compound	space group	system	method	result
(100)-oriented CaCo$_2$Si$_2$ surface	I4/mmm	7.7 Å thick film	HSE	density of states within about 0.2 eV of the Fermi energy 0.385 states/eV per atom
Sr$_4$Cu$_4$Si$_7$Ge	Cm	-	PET-MAD-S 1.6 (machine-learned potential)	VRH shear modulus G 50.20 GPa; polycrystalline Young's modulus (Hill) 121.4 GPa; highest zone-center phonon frequency of the computed cell 397.8 1/cm; polycrystalline Poisson's ratio ν (Hill average) 0.209; v$_L$ (polycrystal) 5.389 km s⁻¹; transverse elastic wave velocity in the polycrystal 3.268 km s⁻¹
In3P2As	C2	-	HSE	lattice constant a 13.35 Å; unit-cell edge length b 5.965 Å; cell length c 8.446 Å; ρ 5.011 g/cm^3; mean nearest-neighbour (NN) spacing 2.570 Å; lattice angle β of the conventional cell 108.5 °
Ag3Te	P63/mmc	(0001) surface, 9.5 Å film	r²SCAN	mean nearest-neighbour (NN) spacing 2.891 Å; slab thickness between the outermost nuclei 7.040 Å; minimum atomic pair distance r$_{min}$ 2.832 Å
Mo2Cr	P-3m1	Re substituting for Mo, 1 in 18	GGA-PBEsol	ΔE$_{sub}$ -0.09 eV
(10$\bar{1}$0)-oriented Ti$_6$Pb$_2$O surface	P$\bar{3}$m1	20.6 Å thick film	MACE-MPA-0 (machine-learned potential)	surface energy 1.17 J/m2
Mo2Zn	-	(10-10) film, about 12 Å thick ({211} on the underlying cubic axes)	r²SCAN	density of states within about 0.2 eV of the Fermi energy 0.706 states/eV per atom
La4SiGeBr4	P2/m	-	PBEsol+D3	V/N 31.2 Å³/atom